r2SCAN+rVV10 predicts that the (1 1 -1) surface plane of ordered BeGeAs0.5P1.5 (C2) has a surface formation energy of 1.2 J/m^2.
r2SCAN+rVV10 predicts that the (11-20) surface plane of Rb3CuSe2 (R-3c) has a surface formation energy of 0.3 J/m^2.
PBEsol gives the (0 1 3) surface plane of Sc2Ni2Si (Immm) (nonmagnetic calculation) a surface formation energy of 1.7 J/m^2.
r2SCAN predicts that the (2 0 -1) surface plane of Ba6Au3Sb (P21/m) has a surface formation energy of 0.4 J/m^2.
r2SCAN predicts that the (11-20) surface plane of Fe4RhGa2 (R-3m) has a surface formation energy of 1.9 J/m^2.
r2SCAN+rVV10 predicts that the (21-31) surface plane of BaPd3Cu2 (P6/mmm) has a surface formation energy of 1.5 J/m^2.
r2SCAN gives the (1 0 1) surface plane of Sc2RuGa8 (P4/mmm) a surface formation energy of 1.2 J/m^2.
r2SCAN gives the (1 0 0) surface plane of A15 trichromium silicide a surface formation energy of 2.4 J/m^2.